Computed values

We ran optB88-vdW//r²SCAN+rVV10 on the reaction Hf(NEtMe)4 → C12H31HfN4* + H* (by C-H scission; Hf(NEtMe)4 = tetrakis(ethylmethylamido)hafnium) on bare Mo(110) (1.12 nm² cell) (remark: not checked against measurements) and found that its ΔE_rxn (separated reactants → adsorbed products) is -3.64 eV.

When the conversion of adsorbed CH3C(C)C(C)CH3 and adsorbed oxygen into adsorbed CH3C(C)C(C)CH2 and adsorbed OH on Ru(10-11) is calculated with RPBE//rev-vdW-DF2 (remark: not checked against measurements), the energy change of the surface reaction, each species adsorbed on its own is 0.95 eV.

When the reaction O-H* + EtI → O-C2H5* + HI (EtI = iodoethane) on amorphous SiO2 film surface with an areal OH density of 4.1/nm² (surface cell area 1.45 nm²) is calculated with optB88-vdW//r²SCAN+rVV10 (remark: not checked against measurements; one patch of a glass that a learned potential made; the slab has a lower form), the ΔE_rxn (separated reactants → adsorbed products) is -0.31 eV, the overall reaction energy, separated reactants to separated products is 0.27 eV and the E_des of the gaseous product is 0.58 eV.